At the vdW-DF3-opt1 level, AlGa2N3 in No. 156 shows an average volume per atom of 11.1 Å3/atom.
At the revM11 level, Al3As4In3Sb2 in No. 156 (under 3 GPa pressure) shows a calculated VBM–CBM gap of 5.23 eV.